DFT results

| formula | symmetry | case | method | remark | γ_surf [J/m²] | lab value |
|---|---|---|---|---|---|---|
| trigonal SiC2 | P-3m1 | (11-20) facet, 5.8 Å film | RPBE | doubtful: it includes the strain energy of another functional's geometry | 1.08 | - |
| orthorhombic NbTiGe4 | Amm2 | (010) facet, 3.7 Å film | PBE | - | 1.41 | - |
| monoclinic Al4PAs2Sb | Cm | (010) facet, 10.2 Å film | LDA | doubtful: it includes the strain energy of another functional's geometry | 0.81 | - |
| rock-salt HfC | Fm-3m | (001) surface, 9.2 Å film | LDA | - | 2.14 | HfC (phase not stated): mean surface energy = 2.13 J/m² (1723 K, multiphase equilibrium) |
| tetragonal Pd2SrAs2 | I4/mmm | (100) facet, 6.7 Å film | PET-MAD-S 1.6 (machine-learned potential) | - | 0.86 | - |
| Fe2Ni | P-3m1 | (10-10) surface, 10.5 Å film | PET-OMat-S (machine-learned potential) | - | 2.25 | - |
| rock salt LaTe | - | (001) facet, 16.2 Å film | RPBE | doubtful: it includes the strain energy of another functional's geometry | 0.22 | - |
| rhombohedral NiCoSi4 | R-3m | (11-20) facet, 5.7 Å film | SevenNet-l3i5 (machine-learned potential) | - | 1.49 | - |
| tetragonal ZrSiS | P4/nmm | (100) facet, 5.3 Å film | r2SCAN | - | 1.88 | - |
| orthorhombic ZrO2 | Pca21 | (100) facet, 10.6 Å film | PBEsol | doubtful: it includes the strain energy of another functional's geometry | 1.47 | ZrO2 (amorphous): mean surface energy = 0.7 J/m² (surface enthalpy, derived from experimental data) |
| trigonal NiCo2Si6 | P-3m1 | (10-10) facet, 6.5 Å film | PBEsol | - | 2.13 | - |
| monoclinic V2Nb3TaC6 | C2/m | (100) facet, 9.2 Å film | PBEsol | - | 3.25 | - |
| trigonal NbSi2C3 | P3m1 | (11-20) facet, 4.7 Å film | r2SCAN | doubtful: it includes the strain energy of another functional's geometry | 2.21 | - |
| hexagonal CsMgCl3 | P63/mmc | (11-20) surface, 14.9 Å film | PBEsol | doubtful: it includes the strain energy of another functional's geometry | 0.18 | - |
| ZB InAs | - | (110) facet, 10.9 Å film | r2SCAN | doubtful: it includes the strain energy of another functional's geometry | 0.57 | surface energy = 0.43 J/m² (single crystal, (110) face, indentation) |
| trigonal Ga2InSbAs2 | P3m1 | (11-20) facet, 4.2 Å film | SevenNet-0 (machine-learned potential) | - | 0.33 | - |
| rhombohedral InBP2 | R3m | (11-20) facet, 7.3 Å film | PBEsol | - | 0.25 | - |
| RhGe | Pnma | (001) surface, 13.0 Å film | PBE | - | 1.45 | - |
| rutile GeO2 | P42/mnm | (100) facet, 17.7 Å film | PBEsol | - | 1.06 | - |
| wurtzite AlAs | P63mc | (10-10) facet, 14.0 Å film | rSCAN | doubtful: it includes the strain energy of another functional's geometry | 0.75 | - |
| orthorhombic Ag2Se | P212121 | (100) facet, 4.5 Å film | TPSS | doubtful: it includes the strain energy of another functional's geometry | 0.26 | - |
| monoclinic Ta2O5 | C2/m | (001) facet, 10.3 Å film | LDA | - | 1.12 | - |
| fcc Au | - | (111) facet, 7.1 Å film | PET-OMat-S (machine-learned potential) | - | 0.66 | Au (Fm-3m): mean surface energy = 1.35 J/m² (solid-vapor interface) |
| orthorhombic Al2Ga2InP5 | Imm2 | (100) facet, 5.8 Å film | LDA | - | 1.03 | - |
| tetragonal ZnNaSb | P4/nmm | (100) facet, 11.0 Å film | LDA | doubtful: it includes the strain energy of another functional's geometry | 0.48 | - |
| CsCl-type TiRu | - | (110) facet, 10.8 Å film | PET-OMat-S (machine-learned potential) | - | 2.52 | - |
| C40 NbSi2 | P6222 | (0001) surface, 10.9 Å film | PBEsol | - | 2.54 | - |
| tetragonal LaOBiTe2 | P4/nmm | (110) facet, 6.4 Å film | PBEsol | - | 0.55 | - |
| C54 TiGe2 | Fddd | (010) surface, 13.0 Å film | PET-OMAD-S (machine-learned potential) | - | 1.58 | - |
| tetragonal MgBa2 | I4/mcm | (101) facet, 5.6 Å film | MACE-MPA-0 (machine-learned potential) | - | 0.27 | - |
| orthorhombic Al5P2As3 | Imm2 | (100) facet, 7.9 Å film | PW91 | doubtful: it includes the strain energy of another functional's geometry | 0.78 | - |
| TaMoN2 | P63/mmc | (11-20) surface, 5.8 Å film | PET-OMat-S (machine-learned potential) | - | 2.13 | - |